Calculated properties

r²SCAN run on hexagonal La₂O₃, aluminum-nitrogen pair (AlLa–NO), charge +4, at a 4-fold site of O, C1 symmetry, local vibrational mode: the 2nd highest of 6, an asymmetric O-N-O stretch (remark: its lab check passed, but had no case like this) finished: harmonic wavenumber shift Δν for ¹⁵N-for-¹⁴N substitution at the defect's nitrogen atom = -19.4 cm^-1
r²SCAN run on 4H-SiC, silicon-nitrogen pair (Si_C–Nᵢ), 4H polytype, charge +1, C1 symmetry, local vibrational mode: the 3rd highest of 5, in a phonon gap (remark: its lab check passed, but had no case like this) finished: isotopic shift Δν in the harmonic approximation (³⁰Si relative to ²⁸Si at the Si atom of the defect) = -4.8 cm^-1, harmonic wavenumber shift on replacing ¹²C with ¹³C at a neighboring site 2.10 Å from the defect Si atom = -13.6 cm^-1
r²SCAN run on wurtzite GaN in P6₃mc, hexagonal, boron-beryllium pair (B_Ga–Beᵢ), charge +2, Cs symmetry, local vibrational mode: the 2nd highest of 13, mainly a stretch of N-Be finished: change in harmonic wavenumber when the defect's boron-11 atom is replaced by boron-10 = 2.5 cm^-1, change in harmonic vibrational frequency upon ¹⁵N labeling of one ¹⁴N located 1.64 Å from the Be of the defect = -11.7 cm^-1
r²SCAN run on bixbyite In₂O₃, hafnium-oxygen pair (Hf_In–Oᵢ), charge -1, C1 symmetry, local vibrational mode: the 3rd highest of 5, mostly of atoms other than the defect's O (remark: its lab check passed, but had no case like this; may lie within the host's longitudinal optical band) finished: ν_harm(¹⁸O) − ν_harm(¹⁶O) for isotopic substitution of the defect O = -3.3 cm^-1